Computed values

Hf2Si2PCl (P4mm, No. 99); PET-OMAD-S (machine-learned potential) (remark: without LO-TO splitting); highest Γ-point phonon frequency 362 1/cm